{"compound": "NbGa3B2", "space_group": "P-1", "system": "nonmagnetic calculation", "method": "r2SCAN meta-GGA", "ΔH_f [eV atom⁻¹]": -0.34}
{"compound": "GaTi3O6", "space_group": "I-42d", "method": "r2SCAN+U", "ΔH_f [eV atom⁻¹]": -2.86}
{"compound": "Pb2Sb", "space_group": "P-3m1", "system": "nonmagnetic calculation", "method": "r2SCAN+rVV10", "ΔH_f [eV atom⁻¹]": 0.05}
{"compound": "ordered BeTe0.75Se0.25", "space_group": "P-4m2", "method": "r2SCAN meta-GGA", "ΔH_f [eV atom⁻¹]": -0.56}
{"compound": "YCuFeO4", "space_group": "P2/m", "method": "r2SCAN+U", "ΔH_f [eV atom⁻¹]": -2.23}
{"compound": "BiAtO2", "space_group": "R-3m", "method": "r2SCAN meta-GGA", "ΔH_f [eV atom⁻¹]": -0.62}
{"compound": "TlPd2TiO5", "space_group": "Pmma", "method": "r2SCAN meta-GGA", "ΔH_f [eV atom⁻¹]": -1.49}
{"compound": "CdMn2S3", "space_group": "Cc", "method": "r2SCAN meta-GGA", "ΔH_f [eV atom⁻¹]": -1.01}
{"compound": "MoTe", "space_group": "Cmcm", "method": "r2SCAN+rVV10", "ΔH_f [eV atom⁻¹]": 0.01}
{"compound": "FeAgAl2", "space_group": "Fm-3m", "method": "r2SCAN meta-GGA", "ΔH_f [eV atom⁻¹]": -0.06}
{"compound": "HoIr3B", "space_group": "Pm-3m", "method": "r2SCAN meta-GGA", "ΔH_f [eV atom⁻¹]": -0.74}
{"compound": "NbCu4", "space_group": "P2/m", "method": "r2SCAN meta-GGA", "ΔH_f [eV atom⁻¹]": 0.00}
{"compound": "Mg3Ga2O4", "space_group": "P-3m1", "method": "r2SCAN meta-GGA", "ΔH_f [eV atom⁻¹]": -2.31}
{"compound": "Fe2CuGe", "space_group": "P4/mmm", "method": "r2SCAN meta-GGA", "ΔH_f [eV atom⁻¹]": 0.01}
{"compound": "Ti5Te6", "space_group": "P-31c", "system": "nonmagnetic calculation", "method": "r2SCAN+rVV10", "ΔH_f [eV atom⁻¹]": -0.79}
{"compound": "Li2CdGe", "space_group": "P-3m1", "method": "r2SCAN meta-GGA", "ΔH_f [eV atom⁻¹]": -0.33}